First-principles data

Q: What does DFT-r2SCAN give for Au substituting for Cd in Y2CdGe2 in P4/mbm (1 in 6) (remark: doubtful: this method may have relaxed the cell to another structure than the given one)?
A: The density of electronic states g(E) within roughly 0.4 eV on either side of the Fermi level is 0.304 states/eV per atom.

Q: What does r²SCAN+D3(BJ) give for a two-dimensional crystal of triclinic S4 Se2 Sn3 in P-1 (2-layer) (remark: doubtful)?
A: The hole eff. mass (directional harmonic avg.) is 0.481 m₀.

Task: estimate the PET-OMat-S (machine-learned potential) result for orthorhombic Sn1 Te2 Y3 in Immm.
Answer: modulus of rigidity (Hill average) 29.41 GPa, E_VRH 75.32 GPa and polycrystalline Poisson's ratio ν (Hill average) 0.281

Task: estimate the DFT-r2SCAN result for orthorhombic Ag1 K1 O2 in Cmcm.
Answer: mean atomic volume 19 A^3/atom

Q: What does DFT (LDA) give for a neutral Bi interstitial in YBiO2I2 in P4mm (24-atom cell, from the pure elements)?
A: The E_f is 5.1 eV.

Q: What does rMS-RPBEl give for the (110) surface of MnFe2CoPt2 in P4mm (5.6 Å film) (remark: doubtful: it includes the strain energy of another functional's geometry)?
A: The surface energy σ is 2.0 J/m².

Task: estimate the HLE17 result for orthorhombic Ba2 Hg1 S3 in Pnma.
Answer: calculated largest gap near EF 1.969 eV and calculated HOMO-LUMO gap 1.969 eV

Q: What does PBEsol+DMFT give for LaFeSi2 in R-3m?
A: The max. long-lived d moment (PM state) is 0.394 μB, the highest instantaneous on-site magnetic moment of the d electrons is 1.724 μB and the m*/m_band is 1.352.